First-principles data

[rev-vdW-DF2] cleavage of bromine from surface-bound TiBr3, with TiBr2 and Br both staying adsorbed, on Al3Ti(110) terminated by aluminum (remark: this method missed its lab check; the program warned about an electronic state; no saddle was found on the path): barrier along the proposed path, relative to the adsorbed reactant = 0.27 eV
[rev-vdW-DF2] the reaction Al(CH3)2Br* → Al(CH3)Br* + CH3* on Al-terminated Al3Ta(110) (remark: this method missed its lab check; no saddle was found on the path; the top lies below the separated reactants or products): barrier along the proposed path, relative to the adsorbed reactant = 0.03 eV, maximum energy along the proposed reaction path, relative to the gas-phase reactant = -1.53 eV
[optB88-vdW//rev-vdW-DF2] elementary step CHOH* + * → COH* + H* on Rh(211) (remark: the same calculation in rev-vdW-DF2 missed its lab check; no saddle, as the path falls straight to the products): barrier along the proposed path, relative to the adsorbed reactant = 0.53 eV
[RPBE//rev-vdW-DF2] Al(CH3)Cl2* → AlCl2* + CH3* on Ni(111) (remark: a bond is so stretched that an adsorbate may be little more than its pieces; no saddle, as the path falls straight to the products): barrier along the proposed path, relative to the adsorbed reactant = 0.27 eV
[rev-vdW-DF2] Co(CH3NC(CH2)NCH3)* → Co* + CH3NC(CH2)NCH3* on the Si-terminated CoSi2(111) surface (remark: this method missed its lab check; no saddle was found on the path): barrier along the proposed path, relative to the adsorbed reactant = 0.14 eV
[r2SCAN+rVV10//rev-vdW-DF2] reaction Co(CH3C(CH2)CH3)(tmeda)Cl* → Co(tmeda)Cl* + CH3C(CH2)CH3* on Al/Co-terminated CoAl(110), tmeda: tetramethylethylenediamine (remark: the same calculation in rev-vdW-DF2 missed its lab check; a bond is so stretched that an adsorbate may be little more than its pieces; the energy of spin polarization is rev-vdW-DF2's; may be too high, as its change with spin is borrowed; the barrier may be far too high, as the path may not begin at the reactant's lowest pose; no saddle, as the path falls straight to the products; the slab's lower magnetic state isn't used; further bonds break past the saddle): barrier along the proposed path, relative to the adsorbed reactant = 0.34 eV
[r2SCAN+rVV10//rev-vdW-DF2] elementary step AlH2Cl* + * → AlH2* + Cl* on Mo(110) (remark: the same calculation in rev-vdW-DF2 missed its lab check; no saddle, as the path falls straight to the products): barrier along the proposed path, relative to the adsorbed reactant = 0.02 eV, maximum energy along the proposed reaction path, relative to the gas-phase reactant = -3.43 eV
[rev-vdW-DF2] splitting of adsorbed cyclo[CH(SiI)CHCHCHCH] into adsorbed Cp and adsorbed SiI on the Si-terminated (110) facet of Mo3Si (remark: this method missed its lab check; the barrier may be far too high, as the path may not begin at the reactant's lowest pose; no saddle was found on the path): barrier along the proposed path, relative to the adsorbed reactant = 0.59 eV
[optB88-vdW//rev-vdW-DF2] elementary step HCN* → CN* + H* on Si-terminated MoSi2(10-11) (hexagonal phase) (remark: the same calculation in rev-vdW-DF2 missed its lab check; the surface itself rearranges; no saddle, as the path falls straight to the products): barrier along the proposed path, relative to the adsorbed reactant = 1.34 eV, maximum energy along the proposed reaction path, relative to the gas-phase reactant = -0.70 eV
[rev-vdW-DF2] AlH(CH3)2F* → Al(CH3)2F* + H* on F-precovered, Al-terminated RuAl(100) (13.0 F/nm²), surface cell area 1.07 nm² (remark: this method missed its lab check on clean surfaces' barriers; the surface itself rearranges; the layer rearranges into a higher form than its reference, and a lower one may exist; no saddle, and the path may rise further): barrier along the proposed path, relative to the adsorbed reactant = 0.64 eV
[RPBE//rev-vdW-DF2] decomposition of chemisorbed or physisorbed Al(C2H5)2Cl to surface-bound Al(C2H5)2 and Cl on Al/Ni-terminated NiAl(110) (remark: no saddle was found on the path): barrier along the proposed path, relative to the adsorbed reactant = 0.34 eV, maximum energy along the proposed reaction path, relative to the gas-phase reactant = 0.10 eV
[rev-vdW-DF2] the reaction Ru(cyclo[C(CHCH3)CHCHCHCHCH])(chd)* → Ru(chd)* + cyclo[C(CHCH3)CHCHCHCHCH]* on Ru(10-11), chd: 1,3-cyclohexadiene (remark: this method missed its lab check; no saddle, and the path may rise further): barrier along the proposed path, relative to the adsorbed reactant = 0.29 eV
[optB88-vdW//rev-vdW-DF2] scission of SiFI3* into SiFI2* and I* on the (011) face of IrSi terminated by Si (axes b < a < c) (remark: the same calculation in rev-vdW-DF2 missed its lab check; no saddle, as the path falls straight to the products; the top lies below the separated reactants or products): barrier along the proposed path, relative to the adsorbed reactant = -0.03 eV, maximum energy along the proposed reaction path, relative to the gas-phase reactant = -0.94 eV
[RPBE//rev-vdW-DF2] the reaction Ta((CH3)3CN)* → Ta* + (CH3)3CN* on N-terminated ε-TaN(10-11) (remark: no saddle, and the path may rise further): barrier along the proposed path, relative to the adsorbed reactant = 1.04 eV
[RPBE//rev-vdW-DF2] reaction SiOH* → OH* + Si* on Si-terminated tetragonal WSi2(112) (remark: no saddle, as the path falls straight to the products): barrier along the proposed path, relative to the adsorbed reactant = 0.33 eV
[rev-vdW-DF2] Al(CH3)3* → Al(CH3)2* + CH3* on Al/Ir-terminated IrAl(110) (remark: this method missed its lab check; a bond is so stretched that an adsorbate may be little more than its pieces; the path may not begin at the reactant's pose; no saddle was found on the path): barrier along the proposed path, relative to the adsorbed reactant = 0.00 eV
[RPBE//rev-vdW-DF2] reaction Co(CH2CHCH2)* → Co* + CH2CHCH2* on Co/Si-terminated CoSi(100) precovered with 8.5 SiCl per nm², surface cell area 1.17 nm² (remark: the search may have missed a lower arrangement of the layer; a lower path may have been missed; no saddle, and the path may rise further): barrier along the proposed path, relative to the adsorbed reactant = 0.42 eV
[RPBE//rev-vdW-DF2] the reaction Ti(cyclo[CCHCHCHCHCH])* → Ti* + cyclo[CCHCHCHCHCH]* on N/Ti-terminated TiN(100) (remark: no saddle was found on the path; the top lies below the separated reactants or products): barrier along the proposed path, relative to the adsorbed reactant = 1.44 eV
[r2SCAN+rVV10//rev-vdW-DF2] the reaction Si2H6* → 2 SiH3* on Si-terminated C54-TiSi2(111) (remark: the same calculation in rev-vdW-DF2 missed its lab check; no saddle, as the path falls straight to the products): barrier along the proposed path, relative to the adsorbed reactant = 0.32 eV, maximum energy along the proposed reaction path, relative to the gas-phase reactant = -0.29 eV
[optB88-vdW//rev-vdW-DF2] the reaction Ir(MeCp)(cod)* → Ir(cyclo[CCH2CH2CHCHCH2CH2CH])(MeCp)* + H* on Ir(111), cod: 1,5-cyclooctadiene (remark: the same calculation in rev-vdW-DF2 missed its lab check; no saddle was found on the path): barrier along the proposed path, relative to the adsorbed reactant = 0.55 eV, maximum energy along the proposed reaction path, relative to the gas-phase reactant = -0.82 eV
[optB88-vdW//rev-vdW-DF2] surface reaction NiI2* → NiI* + I* on the Ni-terminated δ-Ni2Si(100) surface (axes b < a < c) (remark: the same calculation in rev-vdW-DF2 missed its lab check; no saddle, as the path falls straight to the products; the top lies below the separated reactants or products): barrier along the proposed path, relative to the adsorbed reactant = -0.09 eV
[rev-vdW-DF2] scission of SiHCl2* into SiHCl* and Cl* on the (011) face of PtSi terminated by Si (axes b < a < c) (remark: this method missed its lab check; no saddle was found on the path): barrier along the proposed path, relative to the adsorbed reactant = 0.27 eV
[RPBE//rev-vdW-DF2] dissociation of adsorbed SiH into adsorbed H and adsorbed Si on the Si-terminated NiSi2(111) surface (remark: no saddle, and the path may rise further): barrier along the proposed path, relative to the adsorbed reactant = 0.14 eV
[RPBE//rev-vdW-DF2] the reaction Mo(HF)NF* → MoNF* + HF* on Mo/N-terminated β-Mo2N(001) (remark: no saddle, as the path falls straight to the products; the top lies below the separated reactants or products): barrier along the proposed path, relative to the adsorbed reactant = -0.18 eV